Simulation summary

Formula; Space group; Theory; RPA heat of formation per unit volume [kJ/cm³]
Cd3ZnSe4; P-43m; derived from r2SCAN+rVV10 and from the RPA on formation and cohesion (on r2SCAN's orbitals); 4.59